{"formula": "the gas-phase reaction Sn(OEt)4 + NH3 → Sn(NH2)(OEt)3 + EtOH", "xc": "ωB97M(2)//PBE0-D3(BJ)", "remark": "not checked against measurements; the saddle lies below the separated products; the barrier from the reactants' complex may be much higher", "one-step activation enthalpy at 298 K relative to the separated reactants [kJ/mol]": 10.3}